Calculated properties

TlKCl4 (I41/a, #88) was studied in DFT (r2SCAN), where its calculated smallest direct band-gap energy E_g,dir equals 2.76 eV.